Computed values

Within rSCAN, KRbCoF6 in No. 216 (remark: doubtful: it includes the strain energy of another functional's geometry) is found to have an energy relative to the composition-weighted average of Rb2CoF6 and K2CoF6 in their Fm-3m forms of 3.994 meV/atom.